First-principles data

At the MACE-MPA-0 (machine-learned potential) level, intermetallic CaY$_5$Ru$_4$ (space group #123) shows an enthalpy of formation of -0.26 eV per atom.
According to rVV10, a 2D sheet of ZrSn$_2$Se$_6$ (zirconium tin selenide) (space group #162) (1-layer) has an enthalpy of formation of -0.47 eV per atom.